crystal; space group; method; cell volume per atom [Å^3/atom]
GdCuSTe; R-3m; PET-OMat-S (machine-learned potential); 24.3
IrNiPd4; Amm2; vdW-DF2; 16.1